Calculated properties

With r2SCAN + T-matrix and Boltzmann transport, we obtain for a Ti dopant on a Si site (Ti_Si) in beta-Si3N4 (defect charge q = 0, n_def = 1 × 10^20 cm^-3, orientation-averaged) (remark: this method missed its lab check; this method makes the pure crystal's conductivity far too high) an additional thermal resistivity at 300 K of 4.5 m K/kW.